Calculated properties

compound & case & functional & remark & result \\
\hline
non-crystalline InGaZnO$_{4}$ formed by cooling at 3 kelvin per picosecond & O atom (bonded to 2 In, 1 Ga and 1 Zn at 2.04 to 2.19 Å), defect-free quenched configuration #5 & r2SCAN with semicore states & such values missed their lab check; a learned potential made the glass; the sign means little, as η is near 1 & ¹⁷O quadrupolar coupling constant C_Q -2.66 MHz \\
amorphous mixed oxide of indium, gallium and zinc in the atomic proportions 2:1:1 & O atom (bonded to 2 In and 1 Ga; 2.78 Å from the defect) at interstitial H (charge -1; as a hydroxyl; nearest metals In at 2.8 Å, In at 2.8 Å, In at 2.9 Å, In at 3.0 Å and In at 3.1 Å) & HSE06 on r2SCAN geometries & such values missed their lab check; a learned potential made the glass; it may ionize in a larger cell; metals trap two of the electrons, and in HSE06 such forms are almost never as stable as charge +1; includes a lasting rearrangement of the glass & ¹⁷O quadrupolar coupling constant C_Q 5.79 MHz \\
amorphous In-Ga oxide (In:Ga = 1:1) & O atom (bonded to 3 In and 1 Ga at 1.91 to 2.44 Å), defect-free, quenched sample 1 & HSE06 on r2SCAN geometries & such values missed their lab check; a learned potential made the glass & ¹⁷O quadrupolar coupling constant C_Q -2.14 MHz \\
amorphous In-Ga-Zn oxide (In:Ga:Zn = 1:3:2) & O atom (bonded to 1 Ga and 2 Zn; 3.78 Å from the defect) at an O vacancy holding one H (charge +1; as H on metal; the missing O was bonded to 2 Ga and 1 Zn; nearest metals Ga at 2.0 Å, Ga at 2.0 Å, Zn at 2.9 Å, Ga at 3.2 Å and Ga at 3.3 Å) & DFT (r2SCAN) & such values missed their lab check; a learned potential made the glass & ¹⁷O quadrupolar coupling constant C_Q 5.14 MHz; η (EFG) 0.41 \\
amorphous mixed oxide of indium, gallium and zinc in the atomic proportions 3:1:1 & O atom (bonded to 4 In; 3.87 Å from the defect) at an O vacancy (charge 0; the missing O was bonded to 3 In and 1 Ga; nearest metals In at 2.1 Å, In at 2.1 Å, Ga at 2.2 Å, In at 2.4 Å and In at 2.6 Å) & LAK on r2SCAN geometries & such values missed their lab check; a learned potential made the glass; it may ionize in a larger cell & ¹⁷O quadrupolar coupling constant C_Q -2.18 MHz \\
amorphous mixed oxide of indium, gallium and zinc in the atomic proportions 1:1:4 & O atom (bonded to 1 In, 1 Ga and 2 Zn; 2.85 Å from the defect) at an O vacancy holding one H (charge +1; as H on metal; the missing O was bonded to 1 Ga and 2 Zn; nearest metals Ga at 1.7 Å, Zn at 1.9 Å, Zn at 2.9 Å, Ga at 3.4 Å and Zn at 3.4 Å) & LAK on r2SCAN geometries & such values missed their lab check; a learned potential made the glass & ¹⁷O quadrupolar coupling constant C_Q 1.35 MHz \\
amorphous mixed oxide of indium, gallium and zinc in the atomic proportions 2:2:1 & O atom (bonded to 2 In, 1 Ga and 1 Zn; to 1 In, 1 Ga and 2 Zn without the defect; 3.31 Å from the defect) at interstitial H (charge -1; as a hydroxyl; nearest metals Zn at 2.5 Å, In at 2.6 Å, In at 2.6 Å, Zn at 2.9 Å and Ga at 3.0 Å) & LAK on r2SCAN geometries & such values missed their lab check; a learned potential made the glass; metals trap two of the electrons, and in HSE06 such forms are almost never as stable as charge +1; includes a lasting rearrangement of the glass & ¹⁷O quadrupolar coupling constant C_Q -2.86 MHz \\
a-Ga$_{2}$O$_{3}$ & O atom (bonded to 3 Ga at 1.81 to 2.04 Å), defect-free quenched configuration #2 & r2SCAN with semicore states & such values missed their lab check; a learned potential made the glass & ¹⁷O quadrupolar coupling constant C_Q 5.00 MHz \\
a-Ga-Zn-O (cation ratio Ga:Zn = 1:5) & O atom (bonded to 1 Ga and 3 Zn; 3.35 Å from the defect) at an O vacancy holding two H (charge 0; as two H on metals; the missing O was bonded to 2 Ga and 1 Zn; nearest metals Ga at 1.7 Å, Zn at 1.9 Å, Ga at 2.9 Å, Zn at 3.4 Å and Zn at 3.6 Å) & DFT (r2SCAN) & such values missed their lab check; a learned potential made the glass; includes a lasting rearrangement of the glass; the sign means little, as η is near 1 & ¹⁷O quadrupolar coupling constant C_Q 2.39 MHz; η (EFG) 0.96 \\
amorphous In-Ga-Zn oxide (In:Ga:Zn = 1:2:1) & O atom (bonded to 2 In and 2 Zn; 3.65 Å from the defect) at an O vacancy (charge +2; the missing O was bonded to 1 In, 1 Ga and 1 Zn; nearest metals Zn at 2.1 Å, Ga at 2.7 Å, In at 2.9 Å, Zn at 3.4 Å and Ga at 3.5 Å) & HSE06 on r2SCAN geometries & such values missed their lab check; a learned potential made the glass; includes a lasting rearrangement of the glass & ¹⁷O quadrupolar coupling constant C_Q 1.37 MHz \\
amorphous mixed oxide of indium, gallium and zinc in the atomic proportions 4:2:3 & O atom (bonded to 4 In; 3.04 Å from the defect) at an O vacancy holding one H (charge -1; as H on metal; the missing O was bonded to 1 In, 1 Ga and 1 Zn; nearest metals Ga at 1.4 Å, In at 1.8 Å, Zn at 2.2 Å, In at 3.2 Å and Zn at 3.3 Å) & HSE06 on r2SCAN geometries & such values missed their lab check; a learned potential made the glass; it may ionize in a larger cell; metals trap two of the electrons, and in HSE06 such forms are almost never as stable as charge +1 & ¹⁷O quadrupolar coupling constant C_Q -2.84 MHz \\